DFT results

(100)-oriented HfF4 surface, ligand transfer F* + AlCl(CH3)2 → Cl* + AlF(CH3)2, which hands Cl to a top Hf atom (originally bonded to 6 F; already with 1 Cl in place of as many F), 1.52 nm² cell / r2SCAN+rVV10 (remark: the saddle may be that of another motion) / Bader charge on the reacting Hf atom in the transition state: 2.77 e / Bader charge on the reacting F atom in the transition state: -0.85 e / Bader charge on the reacting Al atom in the transition state: 2.38 e / Bader charge on the reacting Cl atom in the transition state: -0.65 e